| formula | symmetry | system | functional | remark | result |
|---|---|---|---|---|---|
| NaIn2GaF6 | Fm-3m | Al substituting for Ga, 1 in 4 | HSE | - | ΔE_sub -3.6 eV |
| monoclinic SnCuScS3 | P2_1/m | cadmium substitutional on copper, substituted fraction x = 1/6 | vdW-DF2 | - | theoretical maximum gap around the Fermi energy 0.971 eV; theoretical HOMO-LUMO energy gap ΔEHL 0.000 eV |
| Ru2Rh2NiAl5 | - | (110) film, about 8 Å thick, with Cu for the outermost Ru | HSE | - | workfunction 4.8 eV |
| tetragonal Cu2Ag3(110) surface | P4mm | thickness t = 6.1 Å | DFT-LDA | doubtful: it includes the strain energy of another functional's geometry | surface energy σ 1.4 J/m2 |
| rhombohedral Cd7Se2Te5 | R3m | neutral interstitial hydrogen atom, 42-site supercell | WC | doubtful: the moment doesn't fit the electron count, so bands are partly filled on this k-mesh | net spin magnetic moment per cell 0.561 μ_B; largest atomic spin magnetic moment 0.152 μ_B |
| orthorhombic ZnNi2Ca2(100) surface | Immm | thickness t = 6.1 Å | PET-OMat-S (machine-learned potential) | - | surface energy σ 0.9 J/m2 |
| monoclinic TiMn2Se4 | Cm | - | GGA-PBEsol | - | lowest zone-centre optic mode frequency (negative when imaginary) 100.5 1/cm |
| KBH4 | P42/nmc | (100) surface, 7.0 Å film | HISS | - | theoretical band gap Eg 6.8 eV |
| tetragonal CuNi2Ru(110) surface | P4/mmm | thickness t = 3.6 Å | BEEF-vdW | - | near-Fermi-level density of states (DOS, window half-width ≈ 0.2 eV) 1.280 states/eV per atom |
| L12-ordered Pt3Co | - | gold substitutional on platinum, substituted fraction x = 1/24 | r2SCAN+rVV10 | doubtful: it includes the strain energy of another functional's geometry | ΔE_sub 0.6 eV |
| trigonal Zn4Cd4SSe7 | P3m1 | neutral interstitial fluorine atom, 48-atom cell, μi = μi(pure element) | r2SCAN+D3(BJ)-ATM | - | E_form -1.9 eV |
| Ag2RhMg3 | - | (101)-oriented film, thickness t ≈ 9 Å (ordered-cell indices), Au substitution at the outermost Ag sites | HSE12s+SOC | - | theoretical band gap Eg 0.0 eV |
| SiS2 | - | (010) film, about 12 Å thick, with Se for the outermost S | DFT-LDA | - | E_vac − E_CBM 3.8 eV |
| Sc5In3N8 | Fmm2 | neutral In-on-Sc antisite (site 2 of 4), 48-atom cell | HISS | - | theoretical maximum gap around the Fermi energy 3.169 eV; theoretical HOMO-LUMO energy gap ΔEHL 3.169 eV |
| MoTa6 | - | (10-11)-oriented film, approximately 8 Å thick, {653} in cubic notation, with vanadium replacing the outermost tantalum | HSE12s | - | theoretical band gap Eg 0.0 eV |
| monoclinic WBaO4 | C2/c | platinum substitutional on tungsten, substituted fraction x = 1/4 | HLE17 | - | theoretical HOMO-LUMO energy gap ΔEHL 1.206 eV |
| monoclinic TiHf3S4Se4 | Pm | ultrathin sheet, 1L nanosheet | r2SCAN+D3(BJ) | - | ΔHf -1.6 eV/atom |
| orthorhombic Mo6NbTi | Amm2 | neutral antisite titanium on the molybdenum sublattice (site 4 of 4), 32-site supercell | HSE | - | near-Fermi-level density of states (DOS, window half-width ≈ 0.4 eV) 0.578 states/eV per atom |
| tetragonal PtFeMn6 | P4/mmm | osmium substitutional on iron, substituted fraction x = 1/4 | GGA-PBEsol | doubtful | near-Fermi-level density of states (DOS, window half-width ≈ 0.4 eV) 1.000 states/eV per atom; spin polarisation in the vicinity of the Fermi level 1.18 %; net spin magnetic moment per cell 6.224 μ_B; largest atomic spin magnetic moment 2.564 μ_B |
| tetragonal Ba3SiO5 | I4/mcm | selenium substitutional on oxygen (next to 1 Si), substituted fraction x = 1/20 | HSE | - | unit-cell parameter a 7.545 angstrom; c-axis lattice parameter 11.19 angstrom; average distance from the dopant atom to the nearest neighboring atom 2.235 angstrom; volumetric strain based on volume per atom 6.113 % |
| monoclinic In5Ag4 | C2/m | - | HISS | - | theoretical band gap Eg 0.0 eV |
| orthorhombic WSSe | Pmma | ultrathin sheet, 4 monolayers | r2SCAN+D3(BJ) | - | cleavage energy 0.5 J/m2 |
| orthorhombic InPt3Rh | Cmcm | - | r²SCAN | - | near-Fermi-level density of states (DOS, window half-width ≈ 0.2 eV) 0.917 states/eV per atom |
| SrMg2N2 | P4mm | neutral Li interstitial, 30-atom cell, from the pure elements | MACE-MPA-0 (machine-learned potential) | - | E_form 0.2 eV |